First-principles data

- C10H6Cl2CuI4N2 in P-1: r2SCAN+D3(BJ)-ATM largest spin moment on one atom 0.577 μB
- La3FeO6 in Cmc21, spins alternating (001) planes: DFT-PBEsol largest spin moment on one atom 3.737 μB, energy relative to the ferromagnetic start -0.80 meV per Fe atom